DFT results

* atomic O adsorbed on α-cristobalite SiO2(101) with 4.9 NH2 per nm², coverage 0.61 per nm²: r²SCAN+rVV10 (remark: the surface is metastable, as it has a lower form; at best metastable, as a reacted form is lower in r2SCAN+rVV10) shortest adsorbate–surface O–N distance 1.40 Å, shortest N-H···O hydrogen bond length, from surface H to acceptor O 1.88 Å